Calculated properties

According to r²SCAN, the (101) surface plane of Sc5HfN5 (scandium hafnium nitride) [C2/m, monoclinic] has a work function of 2.3 eV.
According to r²SCAN, the (041) surface plane of Nd-Mg-Ga compound NdMg4Ga2 [Cmmm, orthorhombic] has a work function of 3.6 eV.
At the r²SCAN level, the (001) surface of Y2Al2Ge3 [C2/m] shows a work function of 4.5 eV.
At the r²SCAN level, the B2 RhSc (110) surface [Pm-3m, cubic] shows a work function of 4.0 eV.
According to r2SCAN+rVV10, the (100) surface of Au3InBi2 [Cmcm] has a work function of 4.3 eV.
At the PBEsol level, the (011) surface plane of Tb2Co3Ge5 (terbium cobalt germanide) [Ibam, orthorhombic] shows a work function of 4.0 eV.
At the r²SCAN level, the Tb2CTe (10-17) surface [R-3m, rhombohedral] shows a work function of 4.2 eV.
At the r²SCAN level, the (110) surface plane of Ra2Ge (radium germanide) [Fm-3m, cubic] shows a work function of 2.2 eV.
According to r²SCAN, the monoclinic FeGe (110) surface has a work function of 4.8 eV.
According to r²SCAN, the (111) surface plane of Sc-Ru-In compound Sc2RuIn [Fm-3m, cubic] has a work function of 3.7 eV.
According to r2SCAN+rVV10, the (01-11) surface of Ca3Au2Bi [P-3m1] has a work function of 3.0 eV.
At the r2SCAN+rVV10 level, the LaSeS (11-2) surface [P21/c, monoclinic] shows a work function of 4.0 eV.
Measurements on NbSi2 (P6222) find a work function of 4.18 eV (298 K). According to r²SCAN, the C40 NbSi2 (10-11) surface has a work function of 4.7 eV.
According to r²SCAN, the (111) surface plane of Cr-Pd-Cu compound CrPd2Cu [P4/mmm, tetragonal] has a work function of 4.7 eV.
At the r2SCAN+rVV10 level, the (11-20) surface plane of Sc-Pt-In compound ScPt2In2 [P-3m1, trigonal] shows a work function of 4.2 eV.
At the r²SCAN level, the (112) surface plane of Sc-Ni-Zn compound Sc3Ni3Zn [Cmcm, orthorhombic] (without spin polarization) shows a work function of 3.6 eV.
According to r2SCAN+rVV10, the (210) surface plane of Ta-Nb-Ru compound Ta4Nb4Ru [I4/mmm, tetragonal] has a work function of 4.1 eV.
At the r2SCAN+rVV10 level, the (111) surface plane of Hf-Cu compound HfCu [Cmcm, orthorhombic] shows a work function of 4.3 eV.
At the r²SCAN level, the (10-12) surface plane of Li-Sc-Ru compound LiSc3Ru2 [P-3m1, trigonal] shows a work function of 3.8 eV.
At the r²SCAN level, the (103) surface plane of ThFe2Ge2 (thorium iron germanide) [I4/mmm, tetragonal] shows a work function of 3.9 eV.
At the r²SCAN level, the (10-13) surface of Hf2Zr3N4 [P-3m1] shows a work function of 2.8 eV.
At the r²SCAN level, the (10-12) surface plane of Zr-Fe-Al compound Zr2Fe3Al [P63/mmc, hexagonal] shows a work function of 3.6 eV.
At the r²SCAN level, the (332) surface plane of Hf-Pd compound Hf2Pd [I4/mcm, tetragonal] shows a work function of 4.0 eV.
According to r²SCAN, the (201) surface plane of Ni3ZnB2 (nickel zinc boride) [C2/m, monoclinic] (without spin polarization) has a work function of 4.9 eV.
Experimentally, Pd2Si (P-62m) has a work function of 5.1 eV. According to r²SCAN, the (101) surface of Pd2Si [I4/mmm] has a work function of 4.4 eV.
At the r²SCAN level, the (100) surface plane of Co-Al compound Co5Al6 [Immm, orthorhombic] shows a work function of 4.7 eV.
According to r²SCAN, the (001) surface of LaCo2Ge2 [I4/mmm] has a work function of 2.0 eV.
According to r²SCAN, the (10-11) surface plane of Ca3BiO6 (calcium bismuth oxide) [R-3, rhombohedral] has a work function of 4.6 eV.
According to PBEsol, the (0001) surface plane of Ta-Co-Ga compound TaCo3Ga2 [P-3m1, trigonal] has a work function of 4.5 eV.
At the r²SCAN level, the (001) surface plane of Y-Mg-Ir compound Y4Mg3Ir2 [P2/m, monoclinic] shows a work function of 3.3 eV.
According to r²SCAN, the (110) surface plane of CaNiGe2 (calcium nickel germanide) [Cmcm, orthorhombic] (without spin polarization) has a work function of 3.2 eV.
According to r²SCAN, the (001) surface plane of Ca3RhC4 (calcium rhodium carbide) [C2/m, monoclinic] has a work function of 2.4 eV.